DFT results

Compound, Method, Remark, Reaction energy for separately adsorbed reactants and products [eV]
"H-transfer step from adsorbed CH3CHNHCH3 to the Ru(10-15) surface, CH3CHNHCH3* → CH3CNHCH3* + H*", RPBE//rev-vdW-DF2, not checked against measurements, -0.09
Mo(CO)2* dissociation into Mo(CO)* and CO* on Mo(321), r²SCAN+rVV10//rev-vdW-DF2, this method puts whole depositions too far uphill, 0.29